Computed values

LAK on r2SCAN geometries gives an O atom (bonded to 3 In and 1 Zn; 3.39 Å from the defect) at an O vacancy holding one H (charge -1; as H on metal; the missing O was bonded to 3 In and 1 Zn; nearest metals In at 1.7 Å, In at 2.1 Å, In at 2.5 Å, In at 2.7 Å and Zn at 3.7 Å) in amorphous oxide with a metal composition of In:Ga:Zn = 3:1:2 (remark: such values missed their lab check; a learned potential made the glass; it may ionize in a larger cell; metals trap two of the electrons, and in HSE06 such forms are almost never as stable as charge +1) a C_Q(¹⁷O) of 2.47 MHz.
r²SCAN gives Mn substituting for Al at the metastable Σ5 (310)[001] symmetric tilt grain boundary in θ-CuAl2 (one solute per 0.91 nm² of GB, occupying the Al site that is most compressed) (remark: not checked against measurements) an impurity segregation energy with respect to a substitutional lattice site in bulk CuAl2 (negative if bound) of -0.21 eV.
PBE0-D3(BJ)//ωB97X-D3(BJ) gives the gas-phase dissociative ionization e⁻ + SnH3(NHtBu) → SnH3⁺ + NHtBu + 2 e⁻ (remark: not checked against measurements) a 0 K thermochemical threshold energy of 10.38 eV.
transition-state theory on HSE06-D3(BJ)//r2SCAN+rVV10 predicts that the reaction Mo(CO)6 → Mo(CO)5* + CO at a full inhibitor layer of butyltrihydroxysilane (bound by Si(nBu)(OH)3 + H* → SiC4H11O2* + H2O; 2.8 per nm²), less one molecule per cell, on a-SiO2 with a surface OH coverage of 4.1 per nm² (surface cell area 1.45 nm², p = 10 Pa) (remark: not checked against measurements; an unconfirmed saddle; one patch of a glass that a learned potential made; the separated products may be too high; the slab has a lower form; with estimated vibrations) has a log10 of the site-normalised net rate (s⁻¹) at 150 °C, parallel reactions not considered of -7.4, a log10 of the site-normalised net rate (s⁻¹) at 250 °C, parallel reactions not considered of -6.2 and a log10 of the site-normalised net rate (s⁻¹) at 350 °C, parallel reactions not considered of -5.3.
DD-r2SCAN gives C incorporated on the O sublattice (CO) in α-aluminium oxide (most stable geometry for each charge state) (remark: not checked against measurements) a trap level Et − Ev (-2/-1) of 6.80 eV, a shift per unit pressure of the (-1/-2) defect level measured from the valence band edge, ET − EV of 32 meV/GPa and a pressure coefficient of the depth of the (-1/-2) charge transition level below the conduction band edge of 18 meV/GPa.
r2SCAN on HSE06 geometries gives Nb incorporated on the Hf sublattice (NbHf) in monoclinic hafnium dioxide (P21/c) (charge -1, spin 1, about C1 symmetry, nucleus: Hf with 7 O at 2.06 to 2.25 Å, 3.38 Å from the atom with the most spin) a local spin population from Voronoi analysis of 0.016 electrons.
optB88-vdW//rev-vdW-DF2 gives the reaction AlH2F* → AlH2* + F* on Al/Ir-terminated IrAl(110) (remark: the same calculation in rev-vdW-DF2 missed its lab check; the saddle has no imaginary mode on a rigid slab) an ETS − E(gas-phase reactant) of -1.91 eV.
r2SCAN-D4//ωB97X-D3(BJ) predicts that the gas-phase dissociation InH3(PMe3) → InH3 + PMe3 (remark: not checked against measurements) has a BDE at 0 K of 0.94 eV.
r²SCAN predicts that P-doped SiGe (F-43m, 7.3×10²⁰ cm⁻³, 3.12% of Ge sites substituted) (neutral dopants arranged periodically in an ordered alloy, fixed undoped r2SCAN cell, without spin-orbit interaction) (remark: not checked against measurements) has an Ω_cell × rms electron–dopant matrix element Mkk′ for k and k′ 0.57 Å⁻¹ apart at 0.04 eV from the band edge of 6 eV Å³.
LDA on r2SCAN+rVV10 geometries predicts that an unsupported (112) nanosheet comprising 8 cationic layers of t-ZrO2 (P42/nmc) (Miller indices referred to a 3.6 × 3.6 × 5.2 Å cell, 5 H2O adsorbed per 37 Å² surface cell on each side) (remark: not checked against measurements; it may have no barrier to the lower form; only metastable) has a relative energy (references: bulk monoclinic P21/c and free H2O, 0 K) of -346.3 meV per cation.
r2SCAN+rVV10 gives the reaction Al(CH3)2* → AlCH3* + CH3* (decomposition of an adsorbed fragment; the group's CH3 moves to a surface Si atom that is three or more bonds from its site, and its Al atom bonds to a surface Si atom that is two bonds from its site) at the two atoms of one dimer (Si-Al(CH3)2 and Si-CH3) on otherwise adsorbate-free Si(001)-(2×1) (cell cross-section 2.36 nm² parallel to the surface) (remark: this method missed its lab check on barriers; a state with two lone dangling bonds may have a lower, spin-polarized form; the surface rearranged as it relaxed) an energy barrier measured from the start of the path of 0.39 eV, an energy barrier of the reverse step of 1.48 eV and an overall reaction barrier, maximum energy rise from any state to a subsequent state of 0.39 eV.
r2SCAN+rVV10 gives the reaction Hthd → C11H19O2* + H* (in which further bonds part too; Hthd = 2,2,6,6-tetramethyl-3,5-heptanedione (enol)) on bare tungsten(110) (cell footprint 1.48 nm²) (remark: this method missed its lab check on barriers) an activation barrier from the adsorbed state of 0.62 eV and a transition-state energy relative to the separated reactants of -2.53 eV.